DFT results

[r²SCAN] Al3In2RhY3 in P-62m: magnitude of C_Q(In) = 249 MHz, highest In NQR frequency = 41.6 MHz, electric field gradient V_zz at Al = -2.08 ×10²¹ V/m², EFG asymmetry parameter η at the Al site = 0.04, magnitude of C_Q(Al) = 7.39 MHz, highest Al NQR frequency = 2.22 MHz
[r2SCAN with spin–orbit coupling] Ac2CaO6Pb in P2_1/c: hole-band spin splitting = 0.00 meV, valence-band spin-splitting constant = 0.00 eV Å, spin-orbit-induced spin splitting in the conduction band = 0.00 meV, spin-splitting coefficient α for conduction electrons = 0.00 eV Å
[r²SCAN] CoNi5 in P4/mmm: bare conduction-electron plasma energy E_p = 7.01 eV, smallest principal Drude plasma energy ħω_p = 6.53 eV, lowest-energy plasmon = 11.79 eV, plasmonic quality factor −ε_1/ε_2 at 633 nm = 0.53, solar absorptivity of the opaque material = 27 %, daylight transmittance of a 10 nm film = 17 %
[r2SCAN+rVV10] Ba3Bi2N2Sr3 in P6_3/mmc: mean atoms-in-molecules (AIM) charge on Ba = 1.20 e, mean atoms-in-molecules (AIM) charge on Sr = 1.38 e, mean atoms-in-molecules (AIM) charge on Bi = -1.96 e, mean atoms-in-molecules (AIM) charge on N = -1.92 e
[r2SCAN+U+rVV10] RbTlNiBr6 in P312: Bader volume averaged over Rb sites = 29.3 Å3, Bader volume averaged over Tl sites = 19.5 Å3, Bader volume averaged over Ni sites = 11.2 Å3, Bader volume averaged over Br sites = 37.7 Å3
[r²SCAN] BPt6 in C2/c (remark: metallic, and in good metals electrons carry most of the heat): electronic thermal conductivity from the Wiedemann–Franz law at 300 K = 47 W/(m·K), K/μ = 15.0, longitudinal elastic wave velocity (v_l) = 3.72 km s⁻¹, transverse acoustic velocity = 0.92 km s⁻¹, mean sound speed = 1.05 km s⁻¹, Debye temperature θ_D = 129 K, lower limit of lattice thermal conductivity = 0.52 W/(m·K)
[r²SCAN] Au2Cu5Pt2 in C2/m: mean interband ε″ (800–2500 nm) = 35
[r²SCAN] Ge4Rh4Zr3 in Immm: n(Ge 4p) per atom summed over filled states = 2.9, centre of gravity of the occupied Ge 4p states with respect to the Fermi energy = -3.73 eV